Simulation summary

Al<sub>3</sub>Zr<sub>12</sub>Sc in P4/mmm, neutral Al-on-Zr antisite defect (Al<sub>Zr</sub>) (site 2 of 5), 32-atom supercell, referenced to the pure elements by PBEsol → energy of formation -0.39 eV
LaKGeS<sub>4</sub> in P2<sub>1</sub>, neutral Ge-on-S antisite defect (Ge<sub>S</sub>) (site 4 of 4), 28-atom supercell, referenced to the pure elements by PBEsol → energy of formation 3.46 eV
HgNa<sub>2</sub>Br<sub>4</sub> in Cmmm, neutral missing Na atom (v<sub>Na</sub>), 28-atom supercell, referenced to the pure elements by r2SCAN+D4 → energy of formation 4.50 eV
SrMgGaGe2 in I-4m2, neutral Mg-on-Ga antisite, 25-atom cell, from the pure elements by r²SCAN → energy of formation -0.24 eV
Au<sub>7</sub>Ni in Fm-3m, neutral missing Ni atom (v<sub>Ni</sub>), Ni-rich limit, 32-atom supercell by PBEsol → energy of formation 0.24 eV
IrCuCl<sub>6</sub> in C2/m, neutral missing Ir atom (v<sub>Ir</sub>), 32-atom supercell, referenced to the pure elements by r²SCAN (remark: doubtful: it includes the strain energy of another functional's geometry) → energy of formation 4.67 eV
LaLuO<sub>2</sub> in R-3m, neutral missing La atom (v<sub>La</sub>), 28-atom supercell, referenced to the pure elements by LDA (remark: doubtful: it includes the strain energy of another functional's geometry) → energy of formation 1.77 eV
HgBa<sub>2</sub>PSb in P-1, neutral missing Hg atom (v<sub>Hg</sub>), 30-atom supercell, referenced to the pure elements by PBEsol → energy of formation 1.28 eV
Al<sub>2</sub>Ga<sub>3</sub>ScN<sub>6</sub> in P-4m2, neutral missing Ga atom (v<sub>Ga</sub>) (site 1 of 2), 48-atom supercell, referenced to the pure elements by MACE-MPA-0 (machine-learned potential) (remark: doubtful: the cell, or its vacuum, may be too small for this result) → energy of formation 5.27 eV
MoVS2Se2 in P-6m2, neutral Se-on-Mo antisite, 24-atom cell, from the pure elements by PET-OMat-S (machine-learned potential) (remark: doubtful: it includes the strain energy of another functional's geometry) → energy of formation 4.93 eV
AlK<sub>2</sub>H<sub>5</sub> in P4/mmm, neutral Cu interstitial (Cu<sub>i</sub>), 32-atom supercell, referenced to the pure elements by HSE06 → energy of formation 2.06 eV
Sn<sub>2</sub>Ru<sub>3</sub>Sc in P-3m1, neutral Sc-on-Sn antisite defect (Sc<sub>Sn</sub>) (site 1 of 3), 36-atom supercell, referenced to the pure elements by PET-MAD-S 1.6 (machine-learned potential) → energy of formation 0.02 eV
Ti<sub>5</sub>Ge<sub>2</sub>Si in Fmmm, neutral Ti-on-Ge antisite defect (Ti<sub>Ge</sub>), 32-atom supercell, referenced to the pure elements by r²SCAN → energy of formation 2.37 eV
Al<sub>3</sub>Cu<sub>2</sub>Ag<sub>2</sub> in R3m, neutral missing Ag atom (v<sub>Ag</sub>) (next to 9 Ag and 3 Cu), 28-atom supercell, referenced to the pure elements by PBEsol → energy of formation 1.05 eV
CuSc<sub>5</sub>S<sub>8</sub> in F-43m, neutral He interstitial (He<sub>i</sub>), 28-atom supercell, referenced to the pure elements by r²SCAN → energy of formation 0.50 eV
Y<sub>8</sub>P<sub>3</sub>S<sub>4</sub> in C2/m, neutral missing Y atom (v<sub>Y</sub>) (next to 2 P and 3 S), 30-atom supercell, referenced to the pure elements by PBEsol → energy of formation 3.16 eV
MoTiSiC<sub>3</sub> in P3m1, neutral missing C atom (v<sub>C</sub>) (site 2 of 6), 48-atom supercell, referenced to the pure elements by HSE06 (remark: doubtful: it includes the strain energy of another functional's geometry) → energy of formation -0.36 eV
GaPt<sub>6</sub>Hf in P4/mmm, neutral Ga-on-Pt antisite defect (Ga<sub>Pt</sub>) (next to 4 Hf and 8 Pt), 32-atom supercell, referenced to the pure elements by PBEsol → energy of formation 0.22 eV
Al<sub>8</sub>Cu<sub>3</sub>Ni<sub>3</sub>Ir<sub>2</sub> in P4mm, neutral missing Ir atom (v<sub>Ir</sub>) (8-fold site), 32-atom supercell, referenced to the pure elements by HSE06 (remark: doubtful: it includes the strain energy of another functional's geometry) → energy of formation 2.13 eV
trigonal lutetium trihydride, neutral missing H atom (v<sub>H</sub>) (next to 6 H and 3 Lu), H-rich limit, 24-atom supercell by PBEsol → energy of formation 1.18 eV
MoCrPt14 in P4/mmm, neutral Pt vacancy (site 3 of 5), 32-atom cell, from the pure elements by PBEsol → energy of formation 1.86 eV
AuPd<sub>3</sub>P<sub>8</sub> in R-3, neutral missing Pd atom (v<sub>Pd</sub>), 24-atom supercell, referenced to the pure elements by PBEsol → energy of formation 4.07 eV
Ge5Si2C in Pm, neutral C vacancy, 32-atom cell, from the pure elements by PBEsol → energy of formation -1.06 eV
Pt<sub>2</sub>IrMn in P4/mmm, neutral Mn-on-Pt antisite defect (Mn<sub>Pt</sub>), 32-atom supercell, referenced to the pure elements by r²SCAN → energy of formation -0.52 eV